Relaxed structures from a DFT study of an O vacancy near the interface of Al2O3 on Si(001)

They can include metastable forms and reference structures, such as a clean host or a free molecule. Learned potentials proposed many of the starting structures, and made any amorphous part.

A periodic cell (Al54H4O92Si104), relaxed in r2SCAN:
254
Lattice="10.8885 0 0 0 10.8885 0 0.0498 0.3116 31.9149" pbc="T T T"
O 9.769 1.775 0.118
O 1.362 4.201 0.104
O 4.009 7.122 0.1
Si 5.083 5.954 0.537
Si 5.986 10.448 0.5
Si 8.364 2.648 0.621
Si 0.199 5.295 0.606
Si 10.704 0.477 0.729
Si 2.529 3.189 0.736
Si 3.005 8.284 0.698
Si 7.722 8.787 0.655
Si 6.834 1.372 1.843
Si 1.368 6.984 1.825
Si 6.781 7.002 1.855
Si 9.482 9.722 1.893
Si 1.427 1.561 2.024
Si 9.531 4.206 1.97
Si 4.081 4.37 1.986
Si 4.282 9.697 1.998
Si 5.488 2.867 3.165
Si 8.168 5.637 3.214
Si 0.015 8.336 3.189
Si 2.838 0.165 3.27
Si 8.187 0.168 3.349
Si 2.692 5.682 3.328
Si 10.883 2.875 3.372
Si 5.514 8.295 3.381
Si 4.145 1.561 4.622
Si 6.828 4.237 4.569
Si 9.542 6.992 4.592
Si 1.402 9.687 4.573
Si 9.542 1.515 4.707
Si 1.373 4.273 4.672
Si 4.09 6.98 4.689
Si 6.862 9.67 4.71
Si 0.054 0.14 5.982
Si 5.48 0.181 6.007
Si 2.758 2.895 5.988
Si 8.172 2.909 5.998
Si 5.469 5.581 5.971
Si 10.893 5.637 5.994
Si 8.225 8.316 6.03
Si 2.732 8.352 6.001
Si 1.398 1.515 7.346
Si 4.118 4.244 7.347
Si 6.833 6.942 7.349
Si 6.838 1.536 7.375
Si 9.545 4.262 7.355
Si 1.385 6.982 7.362
Si 4.101 9.701 7.356
Si 9.593 9.687 7.362
Si 2.743 0.156 8.721
Si 8.224 0.163 8.708
Si 0.02 2.876 8.698
Si 5.466 2.898 8.715
Si 2.763 5.605 8.699
Si 8.194 5.606 8.725
Si 0.042 8.34 8.728
Si 5.47 8.321 8.699
Si 4.11 1.522 10.049
Si 1.391 4.241 10.044
Si 9.563 1.518 10.102
Si 6.84 4.24 10.08
Si 4.126 6.952 10.079
Si 9.556 6.992 10.064
Si 1.386 9.687 10.105
Si 6.857 9.678 10.05
Si 5.512 0.186 11.375
Si 2.734 2.857 11.396
Si 0.032 5.622 11.382
Si 2.751 8.301 11.431
Si 8.201 8.329 11.449
Si 0.021 0.148 11.486
Si 8.168 2.866 11.451
Si 5.526 5.62 11.451
Si 4.154 4.182 12.7
Si 9.531 4.296 12.72
Si 4.176 9.691 12.681
Si 1.398 1.524 12.818
Si 6.824 1.487 12.846
Si 1.372 6.938 12.792
Si 6.896 6.97 12.864
Si 9.515 9.684 12.862
Si 2.813 5.522 14.014
Si 10.837 2.945 14.065
Si 5.52 8.424 14.109
Si 2.846 10.991 14.068
Si 5.441 2.864 14.172
Si 8.263 5.573 14.239
Si 10.869 8.276 14.18
Si 8.144 0.148 14.283
Si 4.14 6.974 15.265
Si 1.439 4.191 15.37
Si 1.429 9.674 15.379
Si 9.494 1.659 15.525
Si 6.816 4.195 15.545
Si 4.098 1.468 15.561
Si 9.592 6.935 15.697
Si 6.763 9.677 15.721
Si 0.454 0.606 16.421
Si 2.158 2.281 16.569
Si 2.666 8.137 16.625
Si 5.672 5.902 16.653
Si 0.516 5.799 16.77
Si 7.951 2.727 17.041
Si 7.966 8.091 17.032
Si 5.594 0.425 17.09
O 1.566 7.016 17.171
O 6.84 6.899 17.297
O 6.966 1.379 17.504
H 0.144 0.317 17.849
H 4.871 5.365 17.77
O 3.601 8.715 17.796
O 2.207 2.348 18.23
O 0.44 5.023 18.211
O 8.517 8.743 18.398
O 8.289 3.343 18.47
O 5.203 0.361 18.726
Al 1.088 3.612 19.247
Al 1.626 0.837 19.278
O 1.508 10.013 19.272
Al 7.034 0.878 19.401
Al 3.746 8.257 19.453
O 8.794 0.599 19.589
O 2.531 4.66 19.576
O 5.446 7.606 19.593
O 0.358 2.04 19.675
O 5.449 4.68 19.819
O 7.939 5.608 19.847
Al 1.186 6.032 19.751
Al 8.655 9.629 19.931
Al 6.277 6.148 20.022
O 2.267 7.458 19.999
Al 7.634 3.771 20.141
O 10.708 7.186 20.083
O 6.595 2.28 20.315
Al 0.868 8.763 20.347
O 6.914 10.159 20.315
Al 4.461 11.081 20.412
O 2.922 1.043 20.478
Al 9.841 1.595 20.615
Al 3.93 4.408 20.567
O 0.321 4.656 20.584
Al 9.134 6.628 20.691
O 4.297 9.387 20.7
O 10.181 9.609 20.795
Al 6.038 8.697 20.969
O 9.08 3.126 21.146
O 8.088 8.099 21.076
O 4.17 3.019 21.62
O 6.128 6.598 21.774
O 5.24 0.721 21.927
O 10.626 0.913 22.023
Al 2.861 1.876 22.041
O 3.429 5.462 22.004
Al 5.874 2.488 22.069
O 6.951 4.044 22.054
Al 10.449 4.439 22.138
O 1.386 9.173 22.1
O 9.101 5.686 22.221
O 1.585 3.087 22.385
Al 10.658 10.017 22.509
Al 4.676 6.437 22.742
O 6.227 9.126 22.731
O 7.386 1.659 22.909
Al 8.229 8.425 22.879
Al 6.689 10.919 22.905
Al 8.351 3.106 22.967
Al 2.198 4.623 22.992
O 0.742 5.586 23.056
Al 7.242 5.561 23.094
O 4.001 7.928 23.236
O 10.014 8.277 23.163
O 8.371 10.198 23.223
O 2.204 0.823 23.26
O 10.099 3.16 23.417
Al 2.454 8.74 23.386
Al 0.469 1.799 23.463
Al 10.923 6.975 23.939
O 7.667 7.134 23.947
O 5.31 2.733 23.982
O 5.514 5.554 23.983
Al 5 9.171 24.243
O 10.758 10.792 24.232
O 7.979 4.337 24.311
O 2.997 4.176 24.492
O 5.779 10.817 24.502
O 1.493 7.814 24.572
O 3.261 9.758 24.64
Al 4.776 4.207 24.731
Al 9.14 10.467 24.816
Al 2.214 0.41 25.016
Al 5.141 1.416 25.108
O 1.118 2.036 25.175
O 10.266 6.141 25.349
Al 8.869 5.055 25.613
Al 7.403 7.683 25.626
O 5.705 8.272 25.621
O 3.493 1.539 25.669
O 8.595 9.01 25.676
Al 2.344 3.089 25.844
O 8.456 0.548 26.144
Al 2 8.392 26.203
O 1.523 10.165 26.378
O 4.54 4.369 26.509
O 7.731 6.117 26.454
O 5.912 2.042 26.596
O 1.824 4.864 26.709
O 3.474 7.421 26.763
O 9.847 4.285 26.882
Al 0.235 5.725 26.925
Al 3.415 5.694 27.07
Al 7.404 1.409 27.218
O 0.778 7.498 27.207
Al 8.222 9.802 27.306
Al 5.21 8.135 27.406
O 7.222 8.332 27.634
Al 0.463 10.917 27.585
O 10.838 1.648 27.675
O 2.799 2.87 27.691
Al 4.751 2.869 27.707
O 9.961 9.813 27.884
Al 9.818 2.965 28.075
O 8.061 2.663 28.226
Al 7.595 6.636 28.165
O 7.07 10.92 28.248
O 5.68 6.564 28.302
Al 10.635 8.253 28.45
O 4.689 9.445 28.367
O 9.369 7.075 28.596
Al 1.877 4.205 28.733
O 4.427 1.364 28.8
O 0.394 5.191 28.76
O 3.314 5.278 28.849
Al 2.678 1.551 28.922
O 1.746 10.965 28.909
O 5.643 3.799 28.975
Al 5.46 10.77 29.12
O 8.059 5.23 29.271
Al 4.992 5.409 29.435
Al 7.327 3.658 29.526
Al 9.788 5.685 29.643
O 1.665 2.751 29.847
O 0.501 8.629 29.907
Al 10.846 2.269 30.326
Al 1.337 10.01 30.368
O 5.694 10.921 30.847
O 5.53 5.583 31.048
O 0.388 0.532 31.061
O 7.667 3.262 31.153
H 8.184 8.714 31.185
O 10.237 6.01 31.252
O 2.559 9.64 31.494
H 3.365 2.869 31.558

A periodic cell (Al54H4O92Si104), relaxed in r2SCAN:
254
Lattice="10.8885 0 0 0 10.8885 0 0.0498 0.3116 31.9149" pbc="T T T"
O 9.716 1.701 0.029
O 1.426 4.237 0.069
O 4.017 7.105 0.102
Si 5.094 5.938 0.535
Si 5.996 10.434 0.498
Si 8.365 2.605 0.587
Si 0.224 5.286 0.568
Si 7.731 8.771 0.646
Si 10.689 0.462 0.666
Si 2.551 3.186 0.705
Si 3.02 8.266 0.71
Si 6.846 1.353 1.843
Si 1.373 6.968 1.817
Si 6.794 6.983 1.845
Si 9.552 4.174 1.92
Si 9.497 9.708 1.873
Si 1.424 1.547 1.964
Si 4.096 4.35 1.98
Si 4.298 9.683 1.999
Si 2.834 0.159 3.24
Si 5.5 2.849 3.159
Si 8.189 5.606 3.183
Si 0.023 8.323 3.178
Si 8.201 0.146 3.339
Si 0.007 2.854 3.338
Si 2.701 5.665 3.316
Si 5.53 8.277 3.375
Si 4.145 1.544 4.605
Si 6.844 4.222 4.554
Si 9.549 6.97 4.573
Si 1.41 9.678 4.556
Si 9.556 1.501 4.688
Si 1.379 4.252 4.652
Si 4.098 6.964 4.678
Si 6.875 9.652 4.703
Si 0.063 0.128 5.97
Si 5.484 0.165 5.991
Si 2.764 2.88 5.976
Si 8.185 2.894 5.984
Si 0.013 5.619 5.977
Si 5.482 5.566 5.957
Si 2.74 8.341 5.986
Si 8.236 8.294 6.019
Si 1.405 1.502 7.337
Si 4.127 4.23 7.333
Si 9.553 4.248 7.344
Si 6.84 6.927 7.34
Si 1.392 6.969 7.346
Si 4.107 9.688 7.346
Si 9.601 9.671 7.349
Si 6.844 1.523 7.358
Si 2.75 0.143 8.713
Si 8.23 0.148 8.695
Si 0.027 2.864 8.69
Si 5.473 2.885 8.704
Si 2.771 5.594 8.686
Si 8.202 5.592 8.717
Si 0.05 8.326 8.717
Si 5.477 8.308 8.69
Si 4.117 1.511 10.041
Si 1.398 4.231 10.034
Si 6.863 9.667 10.042
Si 9.567 1.506 10.092
Si 6.845 4.228 10.073
Si 4.131 6.94 10.071
Si 9.562 6.981 10.056
Si 1.392 9.675 10.097
Si 5.517 0.175 11.369
Si 2.74 2.847 11.389
Si 8.173 2.854 11.445
Si 0.039 5.611 11.375
Si 5.531 5.609 11.445
Si 2.757 8.291 11.425
Si 8.206 8.318 11.442
Si 0.025 0.137 11.478
Si 4.158 4.173 12.697
Si 9.536 4.287 12.714
Si 4.179 9.683 12.677
Si 1.4 1.516 12.812
Si 6.827 1.478 12.842
Si 1.376 6.929 12.787
Si 6.899 6.961 12.858
Si 9.517 9.677 12.857
Si 2.817 5.514 14.012
Si 10.839 2.936 14.062
Si 5.523 8.416 14.106
Si 2.85 10.985 14.064
Si 5.445 2.856 14.17
Si 8.267 5.565 14.234
Si 10.872 8.269 14.174
Si 8.146 0.14 14.282
Si 4.144 6.966 15.264
Si 1.439 4.185 15.369
Si 1.431 9.668 15.374
Si 9.495 1.652 15.527
Si 6.821 4.188 15.543
Si 4.097 1.464 15.562
Si 9.593 6.933 15.692
Si 6.761 9.672 15.723
Si 0.456 0.6 16.42
Si 2.157 2.277 16.573
Si 2.667 8.131 16.621
Si 5.678 5.895 16.651
Si 0.515 5.797 16.765
Si 7.951 2.72 17.047
Si 7.966 8.087 17.033
Si 5.587 0.421 17.097
O 1.568 7.01 17.17
O 6.844 6.892 17.3
O 6.961 1.374 17.513
H 0.146 0.313 17.849
H 4.879 5.355 17.768
O 3.598 8.713 17.795
O 2.201 2.346 18.236
O 0.431 5.026 18.209
O 8.515 8.741 18.399
O 8.287 3.338 18.478
O 5.189 0.365 18.735
Al 1.072 3.615 19.247
Al 1.614 0.84 19.28
O 1.508 10.014 19.275
Al 7.024 0.877 19.409
Al 3.74 8.258 19.453
O 8.785 0.601 19.6
O 2.515 4.661 19.584
O 5.441 7.609 19.593
O 0.347 2.042 19.678
O 5.435 4.684 19.824
Al 1.174 6.036 19.751
O 7.933 5.605 19.856
Al 8.65 9.627 19.933
Al 6.27 6.149 20.022
O 2.26 7.461 20.003
Al 7.633 3.769 20.148
O 10.702 7.193 20.09
O 6.587 2.283 20.32
O 6.91 10.155 20.318
Al 0.866 8.768 20.35
Al 4.44 11.083 20.42
O 2.896 1.039 20.503
Al 9.835 1.593 20.624
Al 3.917 4.412 20.569
O 0.298 4.664 20.58
Al 9.133 6.621 20.7
O 4.289 9.387 20.704
O 10.179 9.617 20.798
Al 6.031 8.697 20.971
O 8.089 8.097 21.083
O 9.078 3.125 21.162
O 4.145 3.021 21.627
O 6.119 6.607 21.776
O 5.234 0.72 21.927
O 10.624 0.92 22.035
O 3.42 5.476 22.003
Al 2.821 1.893 22.054
Al 5.859 2.49 22.068
O 6.939 4.047 22.053
Al 10.45 4.422 22.145
O 1.385 9.194 22.106
O 9.098 5.68 22.232
O 1.543 3.105 22.387
Al 10.65 10.024 22.51
Al 4.666 6.45 22.742
O 6.225 9.126 22.736
O 7.375 1.66 22.911
Al 8.22 8.431 22.884
Al 6.68 10.92 22.904
Al 8.337 3.108 22.974
Al 2.188 4.633 22.984
O 0.733 5.593 23.056
Al 7.233 5.565 23.093
O 3.993 7.943 23.248
O 10.008 8.291 23.17
O 8.364 10.205 23.233
O 2.184 0.868 23.314
O 10.082 3.155 23.447
Al 2.443 8.751 23.397
Al 0.437 1.785 23.511
Al 10.913 6.98 23.938
O 5.304 2.732 23.973
O 5.5 5.562 23.982
O 7.664 7.137 23.953
O 10.749 10.812 24.238
O 7.958 4.339 24.31
Al 4.994 9.172 24.258
O 2.993 4.147 24.461
O 5.765 10.818 24.503
O 1.48 7.825 24.571
Al 4.766 4.205 24.716
O 3.237 9.757 24.679
Al 9.134 10.477 24.824
Al 2.197 0.421 25.064
Al 5.126 1.419 25.1
O 1.074 2.027 25.279
O 10.257 6.144 25.345
Al 8.866 5.055 25.598
Al 7.403 7.68 25.636
O 5.709 8.275 25.631
O 3.485 1.556 25.683
O 8.575 9.029 25.683
Al 2.339 3.117 25.854
O 8.522 0.579 26.172
Al 1.999 8.41 26.199
O 1.482 10.19 26.408
O 4.52 4.358 26.494
O 7.729 6.107 26.454
O 5.913 2.035 26.578
O 1.838 4.871 26.64
O 9.86 4.247 26.835
O 3.472 7.429 26.758
Al 0.257 5.722 26.905
Al 3.404 5.698 27.063
Al 7.4 1.402 27.208
O 0.787 7.494 27.185
Al 8.233 9.782 27.331
Al 5.202 8.127 27.409
O 2.779 2.872 27.71
Al 4.75 2.868 27.688
O 7.237 8.315 27.651
Al 0.445 10.894 27.675
O 9.96 9.764 27.912
Al 9.727 3.058 28.121
O 10.695 1.571 28.175
O 7.999 2.676 28.223
Al 7.602 6.619 28.17
O 7.077 10.908 28.234
O 5.667 6.558 28.286
O 4.694 9.442 28.367
Al 10.645 8.191 28.457
O 9.396 6.995 28.578
O 0.439 5.2 28.715
O 4.455 1.363 28.785
Al 1.889 4.193 28.788
O 3.303 5.287 28.843
Al 2.719 1.544 28.946
O 1.807 10.946 28.913
O 5.606 3.802 28.968
Al 5.473 10.761 29.119
O 8.016 5.222 29.281
Al 4.98 5.417 29.429
Al 7.278 3.657 29.545
Al 9.796 5.566 29.629
O 1.669 2.72 29.862
O 0.562 8.596 29.877
Al 10.843 2.132 30.132
Al 1.382 9.973 30.363
O 5.703 10.915 30.843
O 0.374 0.475 31.003
O 5.531 5.576 31.037
O 7.596 3.234 31.163
O 10.267 6.004 31.213
H 8.188 8.7 31.173
H 3.409 2.875 31.535
O 2.586 9.634 31.508

A periodic cell (Al54H4O92Si104, charge +1, net moment 1 μB), relaxed in r2SCAN:
254
Lattice="10.8885 0 0 0 10.8885 0 0.0498 0.3116 31.9149" pbc="T T T"
O 9.762 1.771 0.119
O 1.367 4.21 0.103
O 4.006 7.125 0.102
Si 5.081 5.957 0.533
Si 5.985 10.449 0.495
Si 8.361 2.647 0.615
Si 0.199 5.298 0.599
Si 7.722 8.788 0.648
Si 10.7 0.477 0.719
Si 2.531 3.192 0.727
Si 3.002 8.287 0.696
Si 6.832 1.373 1.839
Si 1.366 6.986 1.821
Si 6.78 7.004 1.849
Si 9.48 9.723 1.887
Si 1.426 1.563 2.013
Si 9.531 4.207 1.962
Si 4.079 4.372 1.983
Si 4.283 9.699 1.994
Si 5.486 2.868 3.158
Si 8.166 5.638 3.206
Si 0.012 8.338 3.183
Si 2.836 0.168 3.261
Si 8.184 0.169 3.343
Si 2.688 5.685 3.323
Si 10.883 2.876 3.363
Si 5.514 8.296 3.376
Si 4.142 1.562 4.613
Si 6.826 4.239 4.559
Si 9.539 6.993 4.583
Si 1.4 9.689 4.563
Si 9.541 1.517 4.697
Si 1.37 4.274 4.663
Si 4.088 6.982 4.681
Si 6.861 9.671 4.702
Si 0.051 0.141 5.975
Si 5.476 0.182 6
Si 2.755 2.897 5.982
Si 8.171 2.911 5.99
Si 5.468 5.582 5.964
Si 10.89 5.638 5.988
Si 8.223 8.317 6.025
Si 2.729 8.355 5.995
Si 1.395 1.516 7.335
Si 4.116 4.245 7.337
Si 9.541 4.263 7.345
Si 6.83 6.943 7.337
Si 4.098 9.704 7.347
Si 6.836 1.538 7.362
Si 1.382 6.984 7.35
Si 9.591 9.688 7.352
Si 2.738 0.158 8.718
Si 8.221 0.164 8.703
Si 0.017 2.877 8.694
Si 5.463 2.899 8.71
Si 2.76 5.607 8.694
Si 8.19 5.607 8.722
Si 0.039 8.341 8.725
Si 5.468 8.322 8.695
Si 4.108 1.523 10.039
Si 1.388 4.242 10.033
Si 6.855 9.68 10.04
Si 9.559 1.519 10.091
Si 6.836 4.24 10.071
Si 4.123 6.953 10.069
Si 9.552 6.992 10.055
Si 1.384 9.688 10.097
Si 5.508 0.186 11.374
Si 2.731 2.859 11.397
Si 0.028 5.62 11.379
Si 2.75 8.303 11.432
Si 8.199 8.331 11.449
Si 10.904 0.148 11.485
Si 8.165 2.868 11.452
Si 5.519 5.619 11.454
Si 4.15 4.18 12.7
Si 9.528 4.297 12.714
Si 4.173 9.693 12.677
Si 1.393 1.524 12.809
Si 6.818 1.49 12.838
Si 1.368 6.939 12.782
Si 6.892 6.969 12.854
Si 9.51 9.69 12.856
Si 2.804 5.523 14.024
Si 10.83 2.943 14.07
Si 5.518 8.428 14.116
Si 2.844 10.994 14.071
Si 5.436 2.865 14.184
Si 8.259 5.573 14.242
Si 10.866 8.275 14.179
Si 8.137 0.151 14.286
Si 4.145 6.968 15.259
Si 1.436 4.181 15.371
Si 1.424 9.676 15.369
Si 9.486 1.656 15.522
Si 6.817 4.195 15.542
Si 4.092 1.467 15.564
Si 9.591 6.935 15.686
Si 6.76 9.685 15.72
Si 0.438 0.593 16.433
Si 2.147 2.27 16.586
Si 2.667 8.14 16.628
Si 5.671 5.902 16.662
Si 0.515 5.796 16.777
Si 7.969 8.095 17.038
Si 5.586 0.43 17.111
Si 7.946 2.725 17.057
O 1.565 7.017 17.142
O 6.843 6.904 17.274
O 6.957 1.383 17.507
H 4.879 5.361 17.782
O 3.606 8.714 17.792
H 0.108 0.289 17.85
O 2.208 2.342 18.238
O 0.44 5.024 18.21
O 8.525 8.747 18.393
O 8.293 3.352 18.473
O 5.189 0.364 18.734
Al 1.624 0.835 19.302
Al 1.075 3.613 19.263
O 1.507 10.013 19.259
Al 7.029 0.874 19.425
Al 3.755 8.251 19.455
O 8.788 0.6 19.593
O 2.518 4.657 19.588
O 5.455 7.607 19.577
O 0.348 2.037 19.666
O 5.43 4.689 19.816
Al 1.184 6.031 19.777
O 7.934 5.61 19.852
Al 8.653 9.626 19.939
Al 6.27 6.146 20.034
O 2.268 7.459 19.985
O 10.708 7.188 20.088
Al 7.641 3.773 20.158
O 6.591 2.289 20.315
Al 0.87 8.768 20.348
O 6.91 10.148 20.304
Al 4.452 11.074 20.431
O 2.915 1.04 20.497
Al 9.837 1.592 20.623
Al 3.92 4.41 20.578
O 0.299 4.658 20.583
Al 9.135 6.623 20.703
O 4.298 9.378 20.703
O 10.185 9.616 20.791
Al 6.042 8.685 20.978
O 8.092 8.1 21.079
O 9.079 3.122 21.152
O 4.165 3.019 21.625
O 6.117 6.619 21.774
O 5.249 0.72 21.927
O 10.637 0.914 22.02
O 3.423 5.469 22.008
Al 2.849 1.889 22.053
Al 5.871 2.492 22.077
O 6.949 4.052 22.052
O 1.389 9.179 22.097
Al 10.454 4.434 22.153
O 9.099 5.68 22.227
O 1.574 3.103 22.382
Al 10.657 10.019 22.51
Al 4.67 6.444 22.75
O 6.234 9.131 22.735
O 7.385 1.665 22.909
Al 8.228 8.431 22.887
Al 6.692 10.923 22.915
Al 8.35 3.109 22.977
Al 2.196 4.631 23.003
O 0.741 5.594 23.055
Al 7.242 5.563 23.105
O 4 7.936 23.239
O 10.016 8.283 23.161
O 8.377 10.206 23.219
O 2.199 0.835 23.272
O 10.096 3.155 23.427
Al 2.455 8.751 23.391
Al 0.459 1.788 23.482
Al 10.923 6.982 23.945
O 7.667 7.137 23.95
O 5.311 2.736 23.981
O 5.514 5.555 23.981
Al 5 9.177 24.25
O 10.753 10.806 24.23
O 7.975 4.339 24.315
O 2.998 4.176 24.493
O 5.783 10.822 24.508
O 1.492 7.824 24.574
O 3.266 9.771 24.638
Al 4.777 4.209 24.735
Al 9.138 10.476 24.818
Al 2.223 0.417 25.028
Al 5.144 1.421 25.112
O 1.117 2.039 25.19
O 10.265 6.144 25.349
Al 8.868 5.06 25.616
Al 7.402 7.688 25.632
O 5.704 8.273 25.622
O 3.498 1.549 25.676
O 8.592 9.018 25.672
Al 2.342 3.097 25.853
O 8.461 0.556 26.148
Al 1.997 8.394 26.21
O 1.523 10.168 26.378
O 4.537 4.373 26.512
O 7.729 6.119 26.456
O 5.916 2.049 26.596
O 1.824 4.868 26.706
O 3.472 7.425 26.764
O 9.847 4.287 26.881
Al 0.235 5.727 26.927
Al 3.412 5.698 27.073
Al 7.405 1.413 27.22
O 0.776 7.499 27.21
Al 8.224 9.805 27.308
Al 5.207 8.137 27.407
O 7.223 8.334 27.63
Al 0.463 10.919 27.588
O 10.837 1.65 27.704
O 2.796 2.876 27.697
Al 4.75 2.872 27.708
O 9.962 9.814 27.885
Al 9.813 2.973 28.075
O 8.059 2.667 28.229
Al 7.593 6.639 28.166
O 7.07 10.922 28.247
O 5.679 6.569 28.305
O 4.686 9.446 28.368
Al 10.633 8.253 28.453
O 9.368 7.076 28.598
Al 1.878 4.206 28.741
O 4.428 1.367 28.798
O 0.393 5.19 28.761
Al 2.68 1.551 28.923
O 3.311 5.283 28.852
O 1.75 10.964 28.91
O 5.64 3.802 28.977
Al 5.459 10.772 29.116
O 8.056 5.232 29.274
Al 4.99 5.412 29.434
Al 7.323 3.661 29.526
Al 9.786 5.684 29.642
O 1.668 2.75 29.855
O 0.502 8.626 29.911
Al 10.846 2.264 30.308
Al 1.337 10.009 30.365
O 5.691 10.923 30.846
O 5.528 5.584 31.048
O 0.382 0.53 31.055
O 7.656 3.264 31.155
H 8.187 8.713 31.181
O 10.233 6.015 31.253
O 2.554 9.649 31.501
H 3.374 2.873 31.555
